{"formula": "diamond cubic elemental silicon", "case": "aluminum on a lattice site adjacent to interstitial chromium, charge +1, spin 2, about Cs symmetry, nucleus: Si with 3 Si at 2.34 to 2.39 Å, 1 Al at 2.47 Å and 1 Cr at 2.75 Å, 2.75 Å from the atom with the most spin", "xc": "DFT-HSE06", "remark": "the isotropic part lacks core polarization", "isotropic ²⁹Si hyperfine coupling a [MHz]": -3.71, "axial ²⁹Si hyperfine coupling b (A∥ = a + 2b) [MHz]": -2.07}
{"formula": "TaN(001)/monoclinic HfO2(001)/TaN(001)", "case": "O atom (bonded to 3 Hf at 1.96 to 2.22 Å; 3.6 Å into the monoclinic HfO2(001) from the electrode's outer plane) in a stack", "xc": "r2SCAN ΔSCF", "remark": "atoms' shifts narrowly missed their lab check; one small model of the interface; the stack has a lower, rebuilt form; the shift's zero is unsure by a few tenths of an eV", "core-level O 1s binding-energy shift (relative to the mean line 3 to 5.5 Å from the metal in the monoclinic HfO2(001)) [eV]": 0.31}
{"formula": "amorphous In-Ga-Zn-O (In:Ga:Zn = 3:1:1)", "case": "Ga atom (neighbours O at 1.85, 1.85 and 1.86 Å; H at 1.59 Å; nearest metal Ga at 3.22 Å; 1.59 Å from the defect) at an O vacancy holding one H (charge +1; as H on metal; the missing O was bonded to 2 In, 1 Ga and 1 Zn; nearest metals Ga at 1.9 Å, In at 2.4 Å, In at 2.5 Å, Zn at 2.6 Å and In at 3.4 Å)", "xc": "LAK ΔSCF on r2SCAN geometries", "remark": "not checked against measurements; a learned potential made the glass; without the cell's charged background, about 0.2 eV higher per unit of positive charge", "core-level Ga 2p binding-energy shift (relative to its element's mean in the defect-free film) [eV]": 0.02}
{"formula": "wurtzite Al0.83Sc0.17N alloyed with Y at 16.7% of the cation sites", "case": "cell relaxed to zero stress, single Al32Sc8Y8N48 SQS, lowest-energy polarization inversion path found with no imposed uniformity, 48 f.u.", "xc": "r2SCAN+rVV10", "remark": "not checked against measurements", "switching barrier [meV per formula unit]": 46.3}
{"formula": "gas-phase reaction HfCl4 + Si(NH2)3 → HfCl3 + SiCl(NH2)3", "case": "second reactant: a molecular model of a K centre, which is a threefold Si with an unpaired electron; surface modeled: silicon nitride", "xc": "ωB97M-V//ωB97X-D3(BJ)", "remark": "another of the model's groups binds in the highest saddle, which may lie too low", "Eckart tunneling factor at the highest transition state (100 °C)": 1, "Eckart tunneling factor at the highest transition state (200 °C)": 1, "Eckart tunneling factor at the highest transition state (300 °C)": 1, "Eckart tunneling factor at the highest transition state (400 °C)": 1}
{"formula": "4H-carborundum", "case": "scandium dopant on a carbon site, lattice site of multiplicity 2 and Wyckoff letter b, bonded to 4 Si, bond lengths averaging 1.88 Å", "xc": "DD-RSH-CAM", "remark": "a lower state may be missing; a charge may not be stable; this method missed its lab check on levels", "zero phonon line (hole capture at charge -1) [eV]": 3.02, "relaxation energy (hole capture at charge -1) [eV]": 0.45, "mean phonon energy (hole capture at charge -1) [meV]": 46, "lower bound on the Huang Rhys factor (hole capture at charge -1)": 9.8, "classical barrier to nonradiative capture (hole capture at charge -1) [eV]": 3.63, "emission peak if radiative (hole capture at charge -1) [eV]": 2.57}
{"formula": "F on O's site in amorphous In-Ga-Zn oxide (In:Ga:Zn = 1:1:4)", "case": "at an O site originally bonded to Ga at 1.82 Å, Zn at 1.89 Å, Zn at 1.92 Å, Fermi level at the conduction band minimum, against ½F2 and ½O2", "xc": "HSE06 (relaxed in HSE06)", "remark": "a learned potential made the glass; not checked against measurements; one site in one model", "formation energy (charge +1) [eV]": -0.55, "formation energy (charge -1) [eV]": 1.69}
{"formula": "gas-phase reaction Te(NMe2)2 + NH3 → Te(NH2)(NMe2) + HNMe2", "xc": "PBE0-D3(BJ)", "remark": "not checked against measurements; the barrier from the reactants' complex may be much higher", "activation enthalpy at 298 K (one step, from separated reactants) [kJ/mol]": 61.8, "activation entropy at 298 K and 1 bar (one step, from separated reactants) [J/(mol K)]": -154}
{"formula": "rock salt GaN with Zn on 2.08% of the cation sites and O on 2.08% of the anion sites", "case": "stress-free, one quasi-random Ga47ZnN47O cell", "xc": "DFT-r2SCAN", "remark": "the same calculation in r2SCAN+rVV10 missed its lab check", "energy relative to the wurtzite phase [meV per formula unit]": 925.2}
{"formula": "gaseous MoH(CO)2", "case": "name: dicarbonylhydridomolybdenum", "xc": "CCSD(T)//ωB97X-D3(BJ)", "remark": "not checked against measurements; a ground state's spin is unsure", "adiabatic ionization energy [eV]": 7.51, "adiabatic electron affinity [eV]": 1.71, "anion vertical detachment energy [eV]": 2.73}
{"formula": "gas-phase reaction Ga(nBu)Cl2 → GaHCl2 + C4H8", "case": "C4H8: 1-butene", "xc": "ωB97M(2)//PBE0-D3(BJ)", "remark": "the same calculation in ωB97M-V missed its lab check", "activation enthalpy at 298 K (one step) [kJ/mol]": 176.4}
{"formula": "the gas-phase reaction Ti(NHEt)(NMe2)3 → Ti(NH2)(NMe2)3 + C2H4", "xc": "PBE0-D3(BJ)", "magnitude of the transition state's imaginary frequency [cm-1]": 1053, "C-H distance in the transition state (breaking bond) [Å]": 1.704, "N-C distance in the transition state (breaking bond) [Å]": 1.541, "N-H distance in the transition state (forming bond) [Å]": 1.153}
{"formula": "the gas-phase reaction [ZnHMe]2 → 2 ZnHMe", "xc": "a collision-limit estimate on ωB97M-V//PBE0-D3(BJ)", "remark": "not checked against measurements", "log10 of an upper bound on the high-pressure rate constant in s⁻¹ (200 °C)": 12.9}
{"formula": "clean, unfunctionalized surface of amorphous HfO2", "case": "MoCl5 adsorbed on a full inhibitor layer of aniline (bound by aniline → C6H6N* + H*; 1.7 per nm²), less one molecule per cell,, 1.19 nm² supercell", "xc": "transition-state theory on r2SCAN+rVV10", "remark": "not checked against measurements; one patch of a glass that a learned potential made; the reference layer relaxed to a lower form; with estimated vibrations", "Arrhenius activation energy of molecular desorption (400 °C) [eV]": 3.17, "log10 of the prefactor of molecular desorption in s⁻¹ (400 °C)": 16.8, "log10 of the rate constant of molecular desorption in s⁻¹ (250 °C)": -13.8, "log10 of the rate constant of molecular desorption in s⁻¹ (400 °C)": -7.0, "log10 of the rate constant of molecular desorption in s⁻¹ (550 °C)": -2.7}
{"formula": "one Al atom incorporated in the a-SiC:H network with 42% H", "case": "ensemble mean over amorphous models, lowest-energy site in each", "xc": "DFT-r2SCAN", "remark": "not checked against measurements; the glass is a bond-switching model; a charge between them is left out, as it didn't stay on the guest; inside a band", "transition level above valence band (+3/+1) [eV]": -0.40}
{"formula": "SiOCH model surface of methylated a-SiO2 (2.8 Si-CH3/nm², 1.4 OH/nm²)", "case": "reaction O-H* + Ta(NtBu)(NMe2)3 → O-Ta(NtBu)(NMe2)2* + HNMe2 (Ta(NtBu)(NMe2)3 = (tert-butylimido)tris(dimethylamido)tantalum) at a full inhibitor layer of (dimethylamino)trimethylsilane (bound by SiMe3(NMe2) + H* → SiC3H9* + C2H7N; 0.7 per nm²), 1.45 nm² slab cell, gas phase at 10 Pa", "xc": "transition-state theory on rev-vdW-DF2//r2SCAN+rVV10", "remark": "not checked against measurements; one patch of a glass that a learned potential made; the slab may have a lower form; with estimated vibrations", "Arrhenius activation energy of the reaction from the adsorbed state (250 °C) [eV]": 0.58, "log10 of the rate constant of the reaction from the adsorbed state in s⁻¹ (250 °C)": 7.0, "log10 of the reverse rate constant in s⁻¹ (250 °C)": 6.3, "log10 of the reaction probability per collision (250 °C)": -5.6}
{"formula": "single Cu adatom at an Ag-substituted B-type step of Cu(111), with every second edge atom replaced by Ag", "xc": "DFT-PBEsol", "remark": "the same calculation in r2SCAN+rVV10 missed its lab check on metal adatoms; the adatom is metastable, as it's lower once it enters or rearranges the surface; the added element's arrangement is assumed", "adsorption energy at the step's foot, from the free atom (negative if bound) [eV]": -3.746}
{"formula": "gas-phase reaction GaMe2(NEt2) → GaHMe2 + EtN=CHMe", "xc": "PBE0-D3(BJ)", "remark": "not checked against measurements", "activation enthalpy at 298 K (one step) [kJ/mol]": 142.5, "activation entropy at 298 K and 1 bar (one step) [J/(mol K)]": -11}
{"formula": "hexagonal beryllium monoxide", "sg": "#186", "case": "(0001) I2 intrinsic stacking fault, biaxially stretched by 2% in the plane", "xc": "LDA on r2SCAN geometries", "remark": "not checked against measurements", "fault energy [mJ/m²]": 92.0}
{"formula": "N/IrAl(110) adlayer system with atomic N on the mixed Al/Ir termination", "case": "surface cell area 1.02 nm²", "xc": "r2SCAN+rVV10//rev-vdW-DF2", "remark": "not checked against measurements", "mean formation energy per adsorbate (1.0 per nm², against N2(g)) [eV]": -0.04, "mean formation energy per adsorbate (3.9 per nm², against N2(g)) [eV]": 0.03}
{"formula": "fluorinated hexagonal wurtzite (P6_3mc) ZnO(10-10) with 11.9 F/nm²", "case": "ligand transfer F* + Zn(C2H5)2 → C2H5* + ZnF(C2H5), which hands C2H5 to a top Zn atom (originally bonded to 4 F and 1 O), 1.34 nm² surface cell", "xc": "r2SCAN+rVV10", "remark": "its electronic state is in doubt; the surface is metastable, as it has a lower form", "zero-point correction to the adsorption energy before reaction [eV]": -0.01}
{"formula": "pristine Ru(0001)", "case": "RuO4 adsorbed on a full inhibitor layer of trimethylamine (bound by NMe3 → C3H8N* + ½ H2; 3.2 per nm²), 1.57 nm² supercell", "xc": "optB88-vdW//r2SCAN+rVV10", "remark": "not checked against measurements", "molecular adsorption energy (negative if bound) [eV]": -3.90}
{"formula": "gas-phase reaction BH2(OtBu) → BH2(OH) + Me2C=CH2", "xc": "PBE0-D3(BJ)", "magnitude of the transition state's imaginary frequency [cm-1]": 1166, "C-H distance in the transition state (breaking bond) [Å]": 1.252, "O-C distance in the transition state (breaking bond) [Å]": 2.226, "O-H distance in the transition state (forming bond) [Å]": 1.412}
{"formula": "H_i defect in amorphous In-Zn oxide, cation ratio In:Zn = 1:5", "case": "150-atom supercell, sample 1, E_F at the CBM, referenced to ½H2", "xc": "HSE06 (relaxed in HSE06)", "remark": "a learned potential made the glass; the activation energy is too high, to judge by measurements", "lowest formation energy plus long-range migration barrier (charge +1) [eV]": 0.14}
{"formula": "gaseous TeHMe", "case": "name: hydrido(methyl)tellurium", "xc": "binary-encounter-Bethe (BEB) theory on Hartree-Fock orbitals with an ωB97M-V threshold", "remark": "not checked against measurements", "total electron-impact ionization cross section at 70 eV [Å²]": 8.72, "total electron-impact ionization cross section at 100 eV [Å²]": 8.05, "total electron-impact ionization cross section at 200 eV [Å²]": 5.93, "total electron-impact ionization cross section at 500 eV [Å²]": 3.29, "total electron-impact ionization cross section at 1000 eV [Å²]": 1.95}
{"formula": "clean gold (111) surface", "case": "ordered monolayer of the thiol C8H18S (R-SH → RS* + ½ H2, R = octyl), surface density 4.58 molecules per nm², 1 in each cell", "xc": "rev-vdW-DF2", "remark": "not checked against measurements; without the metal adatoms that real thiolates bind; without the herringbone reconstruction", "reaction energy per molecule (from the uncoated surface and the gas, negative if favourable) [eV]": -1.17, "reaction energy per area (from the uncoated surface and the gas, negative if favourable) [eV/nm²]": -5.4}
{"formula": "outward diffusion of C at the Ru/Si-terminated CsCl-type RuSi(110) surface", "case": "1.4 C atoms/nm², from its most stable site 2.15 to 4.3 Å deep to that up to 2.15 Å deep", "xc": "BEEF-vdW + harmonic transition-state theory on rescaled rev-vdW-DF2 geometries and vibrations", "remark": "not checked against measurements", "log10 of the rate constant in s⁻¹ (200 °C)": -6.4, "log10 of the rate constant in s⁻¹ (300 °C)": -3.0, "log10 of the rate constant in s⁻¹ (400 °C)": -0.6}
{"formula": "dissociation of adsorbed SiH2OC(CH3)(CHC(CH3)(O)) into acac* and SiH2* on Ir(211)", "case": "acac: acetylacetonate", "xc": "RPBE//rev-vdW-DF2", "remark": "not checked against measurements; a pose with a barely broken bond is lower", "reaction energy (each species adsorbed separately) [eV]": -0.29}
{"formula": "F-doped silicon oxide (SiOF) with 7 at.% F (amorphous Si36F8O68 model)", "case": "reaction Si-O + H2O → Si-OH + H-O of one molecule with one Si-O bond, at a typical Si–O–Si linkage of 150°, breaking bond 1.62 Å, target Si bonded to 4 O, leaving O to 2 Si", "xc": "PBE0-D3(BJ) on r2SCAN+rVV10 geometries", "remark": "not checked against measurements; the glass is a bond-switching model", "energy of the molecule beside the bond before it reacts (relative to the free gas and the empty glass) [eV]": -0.38}
{"formula": "crystalline CuCl2", "sg": "C2/m", "case": "etch reaction CuCl2(s) + 2 Hacac(g) → Cu(acac)2(g) + 2 HCl(g)", "xc": "rev-vdW-DF2//r2SCAN+rVV10", "remark": "only r2SCAN+rVV10 has a lab check's verdict", "overall reaction energy per atom removed [eV]": 1.47}
{"formula": "gaseous CoI", "case": "name: cobalt monoiodide", "xc": "ωB97M-V without VV10//ωB97X-D3(BJ)", "remark": "not checked against measurements", "mean static electronic polarizability [Å³]": 10.0}
{"formula": "C2H2(a) → 2 CH(a) over the Ni/Si-terminated NiSi(111) facet", "xc": "rev-vdW-DF2", "remark": "not checked against measurements", "reaction energy (each species adsorbed separately) [eV]": 0.19}